Computed values

[r2SCAN+rVV10] (111) surface of TiN with a full oxygen overlayer where the next nitrogen layer would lie and hydrogen on every third oxygen atom, B atom (bonded to 3 Cl, and to O of the surface) of intact adsorbed BCl3, surface coverage 1.08 nm⁻² (remark: an idealized termination): B-Cl bond distance = 1.88 Å, distance from adsorbate B to the bonded surface O atom = 1.47 Å, Δz above the uppermost heavy atom of the adsorbate-free surface = 1.7 Å